[SOGGA] monoclinic Si2GeSn (P2/m), Si-site Al (next to 1 Ge and 3 Si), substituted fraction x = 1/16: calculated energy gap between occupied and unoccupied states = 0.000 eV
[r²SCAN] orthorhombic Cu2MnGeSe4 (Pmn2_1), neutral vacancy on the Ge sublattice, supercell of 32 atoms: average outward breathing displacement of the defect's nearest neighbours = -0.028 Å, greatest distance moved by any host atom = 0.142 Å